Calculated properties

compound & symmetry & system & method & remark & binding energy to the dislocation (positive = attractive) at a Fermi level 0.14 eV above the VBM [eV] & binding energy to the dislocation (positive = attractive) at a Fermi level 0.73 eV above the VBM [eV] \\
\hline
Si & Fd-3m & Re on Si's site at the 30° Shockley partial, Burgers vector 1/6⟨112⟩, line along ⟨110⟩, glide plane (111), core structure: glide set, with its core atoms paired along the line, one defect per 15.4 Å of line & DFT-r2SCAN & this method missed its lab check & 0.38 & 0.32 \\